Calculations on Cl on Se's site in Nb2Se9 [P-1] (site 2i at 0.23 0.43 0.09, in the growth that favours it most) with r²SCAN+rVV10 with HSE06 band edges (remark: further charges may be stable) yield a formation energy E_f of the defect with charge -1 for a Fermi level at the top of the valence band of 0.94 eV. Calculations on a N self-interstitial in K3P6N11 [P4_132] (in equilibrium with the host's decomposition products) with r²SCAN with HSE06 band edges yield a formation energy E_f of the defect with charge +3 for a Fermi level at the top of the valence band of 3.00 eV, a formation energy E_f of the defect with charge +2 for a Fermi level at the top of the valence band of 2.18 eV, a formation energy E_f of the defect with charge +1 for a Fermi level at the top of the valence band of 2.63 eV, a formation energy E_f of the defect with charge 0 for a Fermi level at the top of the valence band of 4.65 eV and a formation energy E_f of the defect with charge -3 for a Fermi level at the top of the valence band of 12.30 eV.